First-principles data

Within r²SCAN, a Si DB backed by three C atoms near the 4H-SiC(1-100)/SiO2 interface (0.2 Å into the 4H-SiC from interface 1, total charge 0, reaction: Si• + H2 → Si-H + H) (remark: one path at one site in one model; a doubtful saddle; no saddle lies above both ends; the same calculation in HSE06 missed its lab check) is found to have a forward barrier height of 0.91 eV.

Within r²SCAN+rVV10, a regular Si-O bond near the interface of nitrided SiO2 on Si(001) (0.9 Å into the amorphous SiO2 from interface 1, total charge 0, reaction: among the atoms of Si-O + H2, a step that breaks H-H and forms Si-H and O-H) (remark: one path at one site in one model; a more direct path may be much lower; a higher saddle may be missing; not checked against measurements) is found to have a forward barrier height of 2.91 eV and a backward barrier of 0.60 eV.